Computed values

With r2SCAN, we obtain for AcRhO3 [Pnma] a formation energy of -2.36 eV per atom. With r2SCAN, we obtain for caesium hexachloroniobate(V) [#166] a calculated least direct gap of 2.46 eV.